Calculated properties

LAK on r2SCAN geometries gives a Zn atom (neighbours O at 1.94, 2.02, 2.03 and 2.11 Å; H at 1.89 Å; nearest metal Zn at 2.80 Å; 1.89 Å from the defect) at interstitial H (charge 0; as H on metal; nearest metals Zn at 1.8 Å, Zn at 1.9 Å, Ga at 2.5 Å, Ga at 3.2 Å and Zn at 3.5 Å) in a-GaZnO (Ga:Zn = 1:1) (remark: a learned potential made the glass; the structure isn't a minimum in HSE06; this form is never the stable one in HSE06) a site-projected s spin magnetisation (PAW sphere) of -0.006 electrons, a spin-up minus spin-down p occupancy of the atom's PAW sphere of 0.000 electrons and a d-orbital spin population in the atom's PAW sphere of 0.040 electrons. ωB97X-D3(BJ) gives gaseous AlCl2(dmp)⁺ (doublet, cation of: dichloro(3-dimethylaminopropyl)aluminium) a zero-point vibrational energy of 4.696 eV. CCSD(T)//ωB97X-D3(BJ) predicts that the dissociative (e,2e) reaction of gas-phase SF3Br leading to neutral SF3 and the Br⁺ ion (remark: not checked against measurements) has a thermochemical reaction threshold ΔE(0 K) of 13.47 eV. dielectric-dependent r2SCAN hybrid on r2SCAN geometries predicts that the Shockley partial with its Burgers vector at 90° to the dislocation line in aluminum phosphide (AlP) [F-43m] (Burgers vector 1/6⟨112⟩, line along ⟨110⟩, glide plane (111), core structure: glide set, with the single-period reconstruction, dipole array with cores 19 Å apart) (remark: not checked against measurements; the cell has little or no gap, so it may not be converged) has a total energy per unit length of dislocation line, E_core + E_el + E_SF, Al/P core average of 0.752 eV/Å. transition-state theory on HSE06-D3(BJ)//r2SCAN+rVV10 predicts that HfCl4 adsorbed on a full inhibitor layer of butylphosphonic acid (bound by BuPO3H2 + OH* → PC4H10O3* + H2O; 3.4 per nm²) on amorphous TiO2 film surface with an areal OH density of 4.1/nm² (1.46 nm² cell) (remark: not checked against measurements; one patch of a glass that a learned potential made; with estimated vibrations) has an Arrhenius E_des for intact molecular desorption at 250 °C of 1.73 eV, a 150 °C rate constant for desorption as the intact molecule, as log10(k/s⁻¹) of -3.3, a 250 °C rate constant for desorption as the intact molecule, as log10(k/s⁻¹) of 0.7 and a 350 °C rate constant for desorption as the intact molecule, as log10(k/s⁻¹) of 3.4. r2SCAN with HSE06 band edges predicts that Ga-site vanadium in gallium arsenide (GaAs) (in the growth that favours it most, with chemical potentials relative to the elements of -1.33 eV for V and -0.9 eV for Ga) (remark: the defect may not keep this charge in a larger cell; not checked against measurements) has a defect formation energy at the valence band maximum (q = -2) of 4.67 eV. LAK on r2SCAN geometries predicts that an O atom (bonded to 2 In and 1 Ga; 3.67 Å from the defect) at interstitial H (charge +1; as a hydroxyl; nearest metals In at 2.3 Å, Zn at 2.5 Å, In at 2.6 Å, Zn at 3.0 Å and In at 3.1 Å) in non-crystalline In–Ga–Zn oxide with [In]:[Ga]:[Zn] = 2:1:3 (remark: such values missed their lab check; a learned potential made the glass) has an electric quadrupole coupling constant C_Q of the O-17 nucleus of 5.18 MHz. r2SCAN+rVV10 gives nickel cluster (n = 3) on a bare TiN(100) substrate (lowest heaped or upright form) a minimum Ni-Ni interatomic distance in the cluster of 2.23 angstrom, a minimum distance to surface N atoms of 1.80 angstrom, a total Bader charge of the cluster of -0.40 e, a Hirshfeld net spin population N↑ − N↓ of the cluster of 1.1 μ_B and an adhesion energy relative to the free cluster frozen in its supported geometry (positive = bound) of 5.29 eV. hybrid DFT (HSE06) gives wurtzite-structure GaN containing 25 at.% zinc and 8.33 at.% tungsten relative to total cations (stress-free, one quasi-random Ga32Zn12W4N48 cell) (remark: not checked against measurements) a longitudinal wave velocity along the c axis at constant electric displacement of 6.99 km/s. r2SCAN+rVV10 gives the reaction O-H* + Sn(NMe2)4 → O-Sn(NMe2)3* + HNMe2 (first ligand exchange) on silanol-terminated SiO2(101) in the α-cristobalite structure, α_OH = 4.9 OH/nm² (single silanols only) (1.63 nm² cell) a d_Sn-O (new bond, final state) of 1.95 angstrom. r2SCAN+rVV10 with HSE06 band edges predicts that the Mg_i defect in 3R-molybdenum disulfide [R3m] (with the pure elements as reservoirs) (remark: a lower state may be missing; not checked against measurements) has a defect formation energy E^f for a mid-gap Fermi level of -0.35 eV and a stable charge state q at midgap E_F of 2 e. DFT (r2SCAN) gives Li on Ti's site in TiSi2 [Fddd] (remark: not checked against measurements) a heat of solution of lithium (references: bulk Li and bulk Ti) of 2.83 eV. ωB97X-D3(BJ) gives the gas-phase reaction HfCpCl3 + Si(O)(OSiH3)2 → Hf(OSiCl(OSiH3)2)CpCl2 (second reactant: a molecular model of a silanone, which is an Si=O; surface modeled: silica) a Hirshfeld partial charge on Hf in the reaction product of 0.65 e and a Si Hirshfeld charge (reaction site, product) of 0.56 e. LAK on r2SCAN geometries gives a Ga atom (bonded to 4 O; 3.89 Å from the defect) at interstitial H (charge +1; as a hydroxyl; nearest metals Ga at 2.3 Å, Ga at 2.4 Å, Ga at 2.5 Å, Ga at 2.8 Å and Ga at 3.4 Å) in a-InGaO (In:Ga = 1:5) (remark: such values missed their lab check; a learned potential made the glass; includes a lasting rearrangement of the glass) a ⁷¹Ga quadrupolar coupling constant C_Q of 10.4 MHz. r2SCAN+rVV10 predicts that Si-doped monoclinic ZrO2 (P21/c) with 6.25% of cation sites substituted (clamped to the polar phase's (111) plane at 0% biaxial strain, in its own lowest orientation, one quasi-random Zr30Si2O64 cell) (remark: the monoclinic phase is strongly distorted) has a ⟨Z*⟩ of Si of 3.91 e, a ⟨Z*⟩ of Zr of 5.35 e and a ⟨Z*⟩ of O of -2.63 e. RPBE//r2SCAN+rVV10 gives the ligand transfer F* + TiCl4 → Cl* + TiFCl3, which hands Cl to a top Al atom (originally bonded to 5 F) on 5-coordinate surface site on α-AlF3(01-12) (1.92 nm² cell) (remark: r2SCAN+rVV10 missed its lab check on barriers; a higher saddle may lie on the way; a lower path may exist; the ligand ends on another atom; the saddle may be that of another motion) an overall barrier including desorption (largest rise from any state to a later one) of 1.22 eV. PBEsol + Landauer transport predicts that the Al-terminated θ-CuAl2(110)/Al2-terminated θ-CuAl2(110) interface with 8.2 × 10¹⁴ Si atoms/cm² (listed from the bottom up, close-packed rows parallel) (remark: the same calculation in r2SCAN missed its lab check on sharp joins of pure metals; an idealized interface) has a specific resistance (resistance × area) of 0.679 fΩ m², an average electron reflection coefficient of 38.5 % and a Landauer conductance per unit cross-sectional area of 0.5674 ×10¹⁵ S/m². LAK on r2SCAN geometries gives a Zn atom (bonded to 5 O; 3.11 Å from the defect) at an O vacancy (charge 0; the missing O was bonded to 3 In and 1 Zn; nearest metals In at 1.7 Å, In at 2.1 Å, Zn at 2.4 Å, In at 2.7 Å and Zn at 3.1 Å) in non-crystalline In–Ga–Zn oxide with [In]:[Ga]:[Zn] = 4:2:3 (remark: such values missed their lab check; a learned potential made the glass; it may ionize in a larger cell) a ⁶⁷Zn C_Q of -13.4 MHz. LAK on r2SCAN geometries predicts that an O atom (bonded to 4 Zn; 3.03 Å from the defect) at an O vacancy (charge 0; the missing O was bonded to 4 Zn; nearest metals Zn at 1.4 Å, Zn at 1.9 Å, Zn at 1.9 Å, Ga at 3.3 Å and Zn at 3.5 Å) in amorphous Ga-Zn oxide (Ga:Zn = 1:5) (remark: such values missed their lab check; a learned potential made the glass) has an electric quadrupole coupling constant C_Q of the O-17 nucleus of -1.59 MHz. r2SCAN on r2SCAN+rVV10 geometries predicts that a C atom (in C3H6O2; bonded to 2 O and C, and to Si of the surface) of reacted EtCOOH (inserted into a surface Si-Si bond) on (2×1)-reconstructed Si(100) surface with each dimer atom capped by one Cl (coverage 0.85 per nm²) (remark: other products may be lower) has a ground-state q_Bader(C) of 0.39 e, a Bader charge of C with the core hole (hole charge included) of -0.30 e and a ΔN_Bader of the adsorbate (core-hole state minus ground state, overestimates charge transfer) of 0.39. DFT-PBEsol predicts that the band of the rock of CH3 bonded to C (the 2nd highest in wavenumber of 4 such; 3 modes per cell) at the reacting site after the step Ge-H* + Hf(NEtMe)4 → Ge-Hf(NEtMe)3* + HNEtMe on (2×1)-reconstructed Ge(100) surface with each dimer atom capped by a single H (1.3 nm² cell) (remark: not checked against measurements; the product may have lower forms) has an integrated IR absorption intensity per cell, polarised along the surface normal of 6.6 km/mol. optB88-vdW//rev-vdW-DF2 gives the surface reaction CH2NH2_ads → CHNH2_ads + H_ads on single-crystal Ir(111) (remark: not checked against measurements) a reaction energy E_rxn, non-interacting separate adsorbates of -0.06 eV. r2SCAN+rVV10//rev-vdW-DF2 gives CH on N-precovered Ru(0001) (5.9 N/nm²) (1.02 nm² cell) (remark: the same calculation in rev-vdW-DF2 missed its lab check on clean surfaces) an energy of formation from CH4(g) and H2(g) of 1.08 eV and an E_ads − E_ads(clean surface), positive if weaker of 0.64 eV. r2SCAN+rVV10 gives a rutile TiO2 supercell of 8 formula units with 1 Ti replaced by Be and another 1 Be added interstitially (lowest arrangement found, stress-free, space group P1, the ideal rutile cell's axes a ≤ b) (remark: not checked against measurements; the rutile cell is partly reconstructed; undoped rutile TiO2 comes out much too soft; includes local shifts around the defects) a mean polar off-centring of titanium along the a axis of 0.020 angstrom, a mean polar displacement Δ_Ti along b of 0.017 angstrom and an average polar displacement of Ti along c of 0.001 angstrom. B2GP-PLYP-D3(BJ)//ωB97X-D3(BJ) predicts that electron-impact ion-pair formation from gas-phase SiF3(SH) giving SiF2(SH)⁺ and F⁻ (remark: not checked against measurements) has a thermochemical reaction threshold ΔE(0 K) of 11.32 eV. r2SCAN+rVV10 predicts that the reaction Al* + 3 HCl(g) + 2 PMe3(g) → Al vacancy holding 3 H + AlCl3(PMe3)2(g) at a top Al atom (originally bonded to 3 O) on bare a-Al2O3 (1.11 nm² cell) (remark: not checked against measurements; one patch of a glass that a learned potential made) has an overall reaction energy, normalised to the number of atoms removed of -4.63 eV. hybrid DFT (HSE06) gives the Fe_Si defect in sinoite (disilicon dinitride oxide) (charge -1, spin 5/2, about C1 symmetry, nucleus: N with 2 Si at 1.67 to 1.68 Å and 1 Fe at 1.91 Å, 1.91 Å from the atom with the most spin) a site-projected net spin of p character (PAW sphere) of 0.097 electrons. rev-vdW-DF2 gives the band of the antisymmetric N-H stretch of hydrogen-bonded NH2 bonded to Si (one mode per cell) at the reacting site before the step N-MoCl4* + NH3 → N-MoCl3(NH2)* + HCl (earlier: MoCl5 binds at N-H and loses Cl as HCl; one surface proton had also moved) on NH2/NH-terminated β-Si3N4(0001) (6.0 NH2 nm⁻², 6.0 NH nm⁻²) (1.5 nm² cell) (remark: such values missed their lab check in r2SCAN+rVV10) a harmonic frequency of 3445 1/cm. r2SCAN + SOC gives Nb3Be2 [P4/mbm] (r2SCAN structure) a ρλ along the a axis at constant λ of 10.9 ×10⁻¹⁶ Ω m², a ρ₀λ product along c (constant mean free path approximation) of 7.51 ×10⁻¹⁶ Ω m² and a ρ_0λ from the directionally averaged conductivity in the constant-mean-free-path approximation of 9.49 ×10⁻¹⁶ Ω m². DFT (r2SCAN) predicts that Ga-doped 4H-SiC (P6₃mc, 0.781% of Si sites substituted, 3.8×10²⁰ cm⁻³) (periodic array of neutral dopants, site beside 4 C (hexagonal), at the undoped r2SCAN lattice, site symmetry 3m) (remark: not checked against measurements; another form is close in energy, and other methods may prefer it) has a mean NN distance d_NN of Ga of 1.999 angstrom, a shortest bond length around Ga of 1.990 angstrom, a longest bond length around Ga of 2.002 angstrom, a shift of Ga away from its nominal lattice site of 0.01 angstrom, an average bond length of the replaced host atom before doping of 1.888 angstrom and a mean Δa/a_0 (free cell) of 0.054 %. r2SCAN+rVV10 gives a surface O atom (bonded to H and Hf, and to Al of the adsorbate; accepting an H bond from O; level with the adsorbate-free surface's top heavy atom) beside intact adsorbed AlMe2(OiPr) on hydroxylated (-111) face of monoclinic-phase HfO2 bearing 2.3 terminal and 2.3 bridging OH groups per square nanometer (coverage 0.76 per nm²) an O–H bond length of 0.96 angstrom, an O–Hf bond length of 2.15 angstrom, an O–Al(ads) bond length of 1.88 angstrom and a length of the hydrogen bond accepted from oxygen, measured between H and the acceptor of 2.02 angstrom. HSE06 on r2SCAN geometries gives an In atom (neighbours O at 2.15, 2.17, 2.21, 2.30, 2.42, 2.46 and 2.58 Å; nearest metal In at 3.08 Å; 4.04 Å from the defect) at an O vacancy (charge +1; the missing O was bonded to 4 In; nearest metals In at 1.9 Å, In at 2.1 Å, In at 2.3 Å, In at 2.5 Å and Ga at 3.4 Å) in a-InGaO (In:Ga = 2:1) (remark: not checked against measurements; a learned potential made the glass; it may ionize in a larger cell; this method's Ga and In couplings were 30 to 70% too small in two measured radicals; the isotropic part lacks core polarization; this form is never the stable one in HSE06) a ¹¹⁵In isotropic hyperfine coupling constant of 174 MHz, a principal hyperfine parameter A_ii of ¹¹⁵In (smallest in magnitude) of 173 MHz, a principal ¹¹⁵In hyperfine coupling constant of intermediate magnitude of 174 MHz and a principal value of A(¹¹⁵In) with the largest magnitude of 175 MHz.